First-principles data

Cu2In2Te3S in C2
functional: r2SCAN+rVV10 and r2SCAN
stiffness coefficient c11: 86.2 GPa
stiffness coefficient c12: 47.6 GPa
stiffness coefficient c13: 36.9 GPa
stiffness coefficient c22: 75.2 GPa
stiffness coefficient c23: 48.3 GPa
stiffness coefficient c33: 87.5 GPa

Y3WB7 in Cmcm
functional: r2SCAN+SOC
remark: The undoped crystal's own electrons and holes change the coefficient by 10 μV/K or more up to 10²¹ per cm³ at 300 K, up to 10²¹ at 600 K and up to 10²¹ at 900 K, and the second set's often at heavier doping and lower temperature too. Those values, of which some even have their sign reversed, hang on the overlap, and on giving electrons and holes the same relaxation time. r2SCAN can close a real gap. HSE06 gives these bands no gap
intrinsic c-axis thermopower at 300 K: -23 uV/K
intrinsic c-axis thermopower at 600 K: -5 uV/K
intrinsic c-axis thermopower at 900 K: 0 uV/K

KCoPO4·H2O in Pc
functional: r2SCAN+U
nearest-neighbour H–O distance: 0.98 angstrom
nearest-neighbour P–O distance: 1.52 angstrom
nearest-neighbour Co–O distance: 2.04 angstrom
nearest-neighbour K–O distance: 2.68 angstrom

Sr₂(NO₃)(OH)₃ in No. 189
functional: r2SCAN meta-GGA
average Sr vibrational frequency ω_av: 135 cm⁻¹
average N vibrational frequency ω_av: 933 cm⁻¹
average H vibrational frequency ω_av: 1601 cm⁻¹
average O vibrational frequency ω_av: 402 cm⁻¹

ZnCoSi₂O₆ in No. 15, T/K = 600
functional: r2SCAN+U
phonon frequency below which 50% of the heat is carried for a grain size of 100 nm: 87 cm⁻¹
phonon frequency below which 90% of the heat is carried for a grain size of 100 nm: 665 cm⁻¹

In₂TeSe₄ in No. 87
functional: r2SCAN+SOC
undoped conductivity σ along lattice vector a divided by scattering time τ at 900 K: 0.0011 ×10¹⁸ per Ω m s
relaxation-time-normalized electrical conductivity of the undoped crystal parallel to the c axis at 900 K: 0.0011 ×10¹⁸ per Ω m s

Ge₂TeSe in No. 6, p-type carriers
functional: HSE06+SOC
thermoelectric power (TEP) at 300 K with doping of 1e+18 per cubic centimetre: 202 uV/K
thermoelectric power (TEP) at 300 K with doping of 1e+19 per cubic centimetre: 97 uV/K
thermoelectric power (TEP) at 300 K with doping of 1e+20 per cubic centimetre: 92 uV/K

half-Heusler TiCoSb
functional: r2SCAN meta-GGA
total (electronic + ionic) dielectric constant: 29.4

CsLaP4O12 in P21
functional: r2SCAN meta-GGA
powder SHG coefficient: 0.19 pm/V
maximum SHG coefficient d for parallel pump and harmonic polarizations: 0.38 pm/V
nonlinear optical Miller delta δ_M: 0.065 pm/V

Ba₃WO₆ in No. 12
functional: HSE06 hybrid DFT
electronic part of the relative permittivity (ε_el): 3.97
refractive index (RI): 1.99
refractive index anisotropy (Δn): 0.009
reflectance in the transparent region below the gap: 0.110
electronic polarizability: 20.1 Å³ per formula unit

Ca₂GaNbO₆ in No. 12, conduction-band electrons
functional: r2SCAN+SOC
thermoelectric power (TEP) at 300 K with doping of 1e+18 per cubic centimetre: -586 uV/K
thermoelectric power (TEP) at 300 K with doping of 1e+19 per cubic centimetre: -392 uV/K
thermoelectric power (TEP) at 300 K with doping of 1e+20 per cubic centimetre: -218 uV/K
thermoelectric power (TEP) at 300 K with doping of 1e+21 per cubic centimetre: -94 uV/K

CsAsF₄ in No. 4
functional: r2SCAN meta-GGA
remark: signs depend on the cell's orientation
r22^ion: -1.14 pm/V
r43^ion: 0.41 pm/V
r12^ion: 0.62 pm/V
r32^ion: -0.81 pm/V
r41^ion: -0.32 pm/V
r63^ion: -0.30 pm/V